First-principles data

Pd2Pt2Ba2As3 [I-4m2, no. 119], keeping the Ba2Pt2Pd2P3 lattice
functional: DFT (PBEsol)
bulk modulus: 151 GPa